DFT results

DFT-r2SCAN run on yttrium nickel silicide (YNi4Si) [Cmmm, #65], (110)-oriented surface finished: N2 adsorption energy ΔE_ads in the molecular state from r2SCAN = -1.90 eV
DFT-r2SCAN run on tantalum technetium boride (Ta2TcB2) [Pmmn, #59], (001)-oriented surface finished: N2 adsorption energy ΔE_ads in the molecular state from r2SCAN = -1.85 eV
DFT-r2SCAN run on protactinium zirconium nitride (Pa2ZrN3) [P6_3/mmc, #194], (10-10)-oriented surface finished: N2 adsorption energy ΔE_ads in the molecular state from r2SCAN = -3.89 eV
DFT-r2SCAN run on La2Si3 [Imm2], (013) surface finished: N2 adsorption energy ΔE_ads in the molecular state from r2SCAN = -1.04 eV
DFT-r2SCAN run on lanthanum ruthenium bismuth telluride (La16RuBi11Te4) [I4/mmm, #139], (100)-oriented surface finished: N2 adsorption energy ΔE_ads in the molecular state from r2SCAN = -0.38 eV
DFT-r2SCAN run on TmZrGa4 [I-4m2], (001) surface finished: N2 adsorption energy ΔE_ads in the molecular state from r2SCAN = -0.93 eV
DFT-r2SCAN run on scandium titanium cobalt silicide (ScTiCo2Si2) [P2_1/c, #14], (011)-oriented surface finished: N2 adsorption energy ΔE_ads in the molecular state from r2SCAN = -1.26 eV
DFT-r2SCAN run on Mn7CrSi2B3 [Pmmn, #59], (001)-oriented surface finished: N2 adsorption energy ΔE_ads in the molecular state from r2SCAN = -0.80 eV